Simulation summary

With LDA, we obtain for Pca2_1 HfO2:(Al,Ce) with 12.5% Al and 6.25% Ce on the cation sublattice and 3.12% charge-compensating V_O on the O sublattice (zero stress, one Hf26Al4Ce2O62 special quasirandom structure (SQS)) (remark: not checked against measurements) an average ion-clamped dielectric constant ε_∞ of 5.16.
Calculations on polar o-ZrO2 with 6.25% of the cations replaced by Nd and 1.56% of the O sites left vacant as compensation (zero stress, one Zr30Nd2O63 special quasirandom structure (SQS)) with HSE06 (remark: not checked against measurements) yield an average ion-clamped dielectric constant ε_∞ of 4.63.